crystal; symmetry; method; solar absorptance of an opaque sample [%]; T_vis of a 10 nm film [%]; spectral width of the indefinite-permittivity range [eV]; average interband ε₂ between 800 and 2500 nm
Y₃N₂S; P3̄m1; DFT (r2SCAN); 55; 86; 0.44; 9.6